Calculations on LaGa2Al2 (I4/mmm) with r2SCAN+rVV10 yield a volume of 20 Å³/atom.
Calculations on GaAl3O6 (Pna21) (spin-restricted) with r2SCAN meta-GGA yield a volume of 9 Å³/atom.
Calculations on HoNiB4 (I4/mmm) with r2SCAN meta-GGA yield a volume of 10 Å³/atom.
With r2SCAN meta-GGA, we obtain for Mg6SbAsN2 (Fm-3m) a volume of 16 Å³/atom.
Calculations on Rb2Tl2V2O7 (P-3m1) with r2SCAN meta-GGA yield a volume of 19 Å³/atom.
Calculations on Li2LaSn (Fm-3m) with r2SCAN meta-GGA yield a volume of 22 Å³/atom.
With r2SCAN+rVV10, we obtain for RbBS8 (C2) a volume of 24 Å³/atom.
With r2SCAN meta-GGA, we obtain for scandium molybdate (Pbcn) a volume of 18 Å³/atom.
Calculations on AuGaAl (F-43m) with DFT (PBEsol) yield a volume of 18 Å³/atom.
Calculations on Ca(IO3)(OH) (P1) with r2SCAN+rVV10 yield a volume of 14 Å³/atom.
Calculations on WRu2B5 (P-3m1) with r2SCAN meta-GGA yield a volume of 9 Å³/atom.
With r2SCAN+rVV10, we obtain for CaPb2P2 (P63/mmc) a volume of 29 Å³/atom.